First-principles data

When NiRhAsBi in No. 156 is calculated with PET-OMat-S (machine-learned potential), the Voigt–Reuss–Hill shear modulus is 22.06 GPa, the VRH Young's modulus is 62.19 GPa, the elastic constant C11 is 141.1 GPa, the elastic constant C12 is 94.85 GPa, the elastic constant C13 is 104.9 GPa and the elastic constant C33 is 138.7 GPa.